Computed values

bare TiN(100) compared with a-Si3N4 terminated by 4.3 NH2 and 4.3 NH groups per nm², initial uptake of (1-ethyl-1,4-cyclohexadiene)(ethylbenzene)ruthenium after the inhibitor aniline (100 Pa; a full layer wherever it stays), precursor at 10 Pa by transition-state theory on optB88-vdW//r2SCAN+rVV10 (no better than guessing on published processes) (remark: r2SCAN+rVV10 missed its lab check on sticking probabilities; first steps on ideal surfaces, not a film's selectivity; one patch of a glass that a learned potential made; the limits are for a further step that takes 1 s or no time; the slab has a lower form; this approach missed its lab check on selectivity; uptake on Si3N4 is rough; uptake on TiN(100) is rough) => lower bound on log10 of the TiN(100):Si3N4 uptake-rate ratio at 150 °C -57.4, lower bound on log10 of the TiN(100):Si3N4 uptake-rate ratio at 250 °C -46.1, lower bound on log10 of the TiN(100):Si3N4 uptake-rate ratio at 350 °C -38.5, upper bound on log10(r_TiN(100)/r_Si3N4) at 150 °C -50.8, upper bound on log10(r_TiN(100)/r_Si3N4) at 250 °C -42.3, upper bound on log10(r_TiN(100)/r_Si3N4) at 350 °C -36.4